Computed values

Task: estimate the AMSET without the carriers' screening of phonons (r²SCAN's bands fitted to HSE06's, with spin-orbit coupling) result for lutetium copper telluride (LuCuTe2) in P3m1 (temperature: 600, bands: hse06, carriers: electrons, doping: 20).
Answer: n-type carrier mobility at 600 K computed with AMSET 27 cm² V⁻¹ s⁻¹, electron drift mobility along the second-best axis at T = 600 K from AMSET 40 cm² V⁻¹ s⁻¹, POP share of the total electron scattering rate at 600 K (pure crystal) 91 %, intrinsic electron–polar-phonon scattering rate at 600 K 121.6 per ps, electron mobility at n = 10²⁰ cm⁻³ and 600 K (AMSET) 23 cm² V⁻¹ s⁻¹ and σ (AMSET, n-type, 10²⁰ cm⁻³, 600 K) 364 S/cm

Task: estimate the AMSET without the carriers' screening of phonons (r²SCAN's bands fitted to HSE06's, with spin-orbit coupling) result for scandium indium selenide (ScInSe2) in R-3m (temperature: 600, bands: hse06, carriers: electrons, doping: 19).
Answer: n-type carrier mobility at 600 K computed with AMSET 9 cm² V⁻¹ s⁻¹, electron drift mobility along the second-best axis at T = 600 K from AMSET 9 cm² V⁻¹ s⁻¹, POP share of the total electron scattering rate at 600 K (pure crystal) 94 %, intrinsic electron–polar-phonon scattering rate at 600 K 253.3 per ps, μe (n = 10¹⁹ cm⁻³, 600 K, AMSET) 9 cm² V⁻¹ s⁻¹ and AMSET n-type conductivity at 600 K for n = 10¹⁹ cm⁻³ 14 S/cm

Q: What does AMSET without the carriers' screening of phonons (r²SCAN's bands fitted to HSE06's, with spin-orbit coupling) give for rubidium scandium telluride (RbScTe2) in R-3m?
A: The n-type carrier mobility at 600 K computed with AMSET is 10 cm² V⁻¹ s⁻¹, the AMSET-predicted Seebeck coefficient α at 600 K for 10¹⁹ cm⁻³ electron doping is -452 uV/K, the AMSET n-type conductivity at 600 K for n = 10¹⁹ cm⁻³ is 15 S/cm, the electron drift mobility along the second-best axis at T = 600 K from AMSET is 12 cm² V⁻¹ s⁻¹, the μe (n = 10¹⁹ cm⁻³, 600 K, AMSET) is 9 cm² V⁻¹ s⁻¹ and the intrinsic electron–polar-phonon scattering rate at 600 K is 265.1 per ps.